Simulation summary

- gas-phase dissociative electron attachment e⁻ + GaH2(OEt) → GaH(OEt) + H⁻: PBE0-D3(BJ)//ωB97X-D3(BJ) (remark: not checked against measurements) thermochemical reaction threshold ΔE(0 K) 2.63 eV
- wurtzite GaN with Be on 2.08% of the cation sites and O on 2.08% of the anion sites, stress-free, one quasi-random Ga47BeN47O cell: HSE06 on r2SCAN+rVV10 geometries (remark: this method missed its lab check) calculated bandgap (counting any defect levels) 3.29 eV
- amorphous indium zinc oxide (5:1 In:Zn) with one O replaced by N, O site, d(In–O) = 2.06, 2.13, 2.24 Å in the defect-free cell: DD-PBE0 (remark: a learned potential made the glass; not checked against measurements, and a related check on crystals missed; one site in one model) reaction energy for filling the oxygen vacancy with ½N2 (charge state 0 → -1, Fermi level at the CBM, negative if favorable) 1.17 eV
- amorphous mixed oxide of indium, gallium and zinc in the atomic proportions 4:1:1, O atom (neighbours Ga at 1.79 Å (which has 4 O), In at 2.08 Å (5 O), In at 2.17 Å (6 O); 2.7 Å from the defect) at an O vacancy holding one H (charge +1; as H on metal; the missing O was bonded to 2 In and 1 Ga; nearest metals In at 2.0 Å, In at 2.2 Å, Ga at 2.9 Å, In at 3.3 Å and In at 3.9 Å): LAK on r2SCAN geometries (remark: such values missed their lab check; a learned potential made the glass; includes a lasting rearrangement of the glass) electric quadrupole coupling constant C_Q of the O-17 nucleus -3.66 MHz, quadrupolar asymmetry parameter η_Q 0.59
- O on N's site beside a vacancy of N in free-standing monolayer h-BN: r2SCAN+rVV10 (remark: depends on the cell's size; not checked against measurements) formation energy when neutral (from O2 gas and N2 gas) 6.50 eV
- theta-copper dialuminide, (100) single crystal, in-plane transport perpendicular to [001], fully diffuse surface scattering (p = 0): r2SCAN + a Boltzmann size-effect model (remark: not checked against measurements; its bulk resistivity comes from a calculation that missed its lab check) square-wire resistivity at 295 K and 5 nm linewidth 25.8 uOhm cm, square-wire resistivity at 295 K and 10 nm linewidth 15.5 uOhm cm, square-wire resistivity at 295 K and 20 nm linewidth 10.3 uOhm cm
- gaseous CHI3⁻, doublet, anion of: triiodomethane: ωB97X-D3(BJ) zero-point vibrational energy 0.406 eV, lowest harmonic vibrational frequency 36 cm⁻¹, largest harmonic wavenumber 3180 cm⁻¹
- amorphous InGaZnO4 of low density (5.53 g/cm³), O atom (bonded to 1 In, 2 Ga and 1 Zn; 2.70 Å from the defect) at interstitial H (charge +1; as a hydroxyl; nearest metals Zn at 2.3 Å, Ga at 2.4 Å, Zn at 2.8 Å, Zn at 2.9 Å and Zn at 3.1 Å): r²SCAN (remark: not checked against measurements; a learned potential made the glass; without the cell's charged background, about 0.2 eV higher per unit of positive charge; with the core hole its sign may differ) O 1s binding energy shift in the initial-state approximation, relative to the O mean in the pristine film 0.43 eV, defect-induced initial-state shift in the O 1s binding energy of the same atom 0.08 eV